DFT results

| formula | system | method | hole effective mass (harmonic mean over directions) [m_e] |
|---|---|---|---|
| PtSe2 | sheet | r2SCAN | 2.895 |